First-principles data

otherwise H-terminated Si(110), band of the Si-H stretch of SiH bonded to three Si (one mode per cell) at the reacting site before the step SiH2Cl* → SiH* + HCl(g) (at two bonded surface atoms (Ge-SiH2Cl and Ge-H)), 1.3 nm² cell by rev-vdW-DF2 → average length of the stretching bonds 1.510 angstrom
amorphous SiO2 with 4.1 OH per nm², band of the Si-O stretch of OH bonded to Si (mixed with the bend of OH bonded to Si; motion of the slab's own bonds; the higher in wavenumber of 2 such; one mode per cell) at the reacting site after the step O-H* + SiH3(NiPr2) → O-SiH3* + HNiPr2, 1.5 nm² cell by rev-vdW-DF2 (remark: one small patch, and a learned potential made the glass; the product may have lower forms) → average length of the stretching bonds 1.604 angstrom
(0001)-oriented β-Si3N4 with 6.0 NH2 and 6.0 NH surface species per nm², band of the antisymmetric C-H stretch of CH2 bonded to two C (mixed with the antisymmetric C-H stretch of CH2 bonded to C and Si; antisymmetric C-H stretch of CH3 bonded to C; one mode per cell) at the reacting site after the step N-H* + Si(nPr)Cl3 → N-Si(nPr)Cl2* + HCl, 1.5 nm² cell by rev-vdW-DF2 (remark: the product may have lower forms) → average length of the stretching bonds 1.103 angstrom
OH/H-terminated Ge(100)-(2×1) (one of each per dimer, all OH on the same side of the dimer row), band of the antisymmetric C-H stretch of CH3 bonded to N (the 3rd highest in wavenumber of 3 such; 4 modes per cell) at the reacting site after the step O-H* + Hf(NEtMe)4 → O-Hf(NEtMe)3* + HNEtMe, 1.3 nm² cell by DFT (PBEsol) (remark: the product may have lower forms) → average length of the stretching bonds 1.112 angstrom
hydroxylated (001) surface of monoclinic HfO2 with 7.6 bridging OH groups per nm², band of the Si-O stretch of O bonded to two Hf and Si (mixed with the skeletal bend at Si bonded to three C and O; one mode per cell) at the reacting site after the step O-H* + SiMe3(NMe2) → O-SiMe3* + HNMe2, 1.1 nm² cell by rev-vdW-DF2 (remark: the product may have lower forms) → average length of the stretching bonds 1.683 angstrom